First-principles data

| Crystal | Space group | Case | Method | Result |
|---|---|---|---|---|
| monoclinic HgAg2GeS3Te | Cm | (001) in-plane biaxial strain of +1.5% | optPBE-vdW | lowest zone-center optical phonon frequency (negative if imaginary) 12.93 1/cm |
| monoclinic Sn2HfS5Se | Cm | uniaxially strained by -1.5% along [001] | rVV10 | lowest zone-center optical phonon frequency (negative if imaginary) 34.12 1/cm |
| orthorhombic CrHf2N3 | Immm | (001) in-plane biaxial strain of +1.5% | MACE-MPA-0 (machine-learned potential) | lowest zone-center optical phonon frequency (negative if imaginary) 99.01 1/cm |
| tetragonal Ta2Si3C4Ge | I-4m2 | (110) in-plane biaxial strain of -3% | DFT (r2SCAN) | lowest zone-center optical phonon frequency (negative if imaginary) 51.56 1/cm |
| tetragonal ZnPt3 | I4/mmm | - | optB88-vdW | lowest zone-center optical phonon frequency (negative if imaginary) 82.81 1/cm |
| rhombohedral Bi3SbSe2Te4 | R3m | uniaxially strained by +0.75% along [1-100] | PET-OMat-S+D3(BJ) (machine-learned potential) | lowest zone-center optical phonon frequency (negative if imaginary) 20.53 1/cm |
| tetragonal AlLiI4 | I-4 | - | DFT (PBEsol) | lowest zone-center optical phonon frequency (negative if imaginary) 28.42 1/cm; mean electronic dielectric constant ε∞ 3.614; zero-frequency electronic refractive index (directional average) 1.901; ne − no 0.032 |
| Zr3C2 | P-3m1 | +1.5% biaxial strain in the (11-20) plane | PET-MAD-S 1.6 (machine-learned potential) | lowest zone-center optical phonon frequency (negative if imaginary) 114.5 1/cm |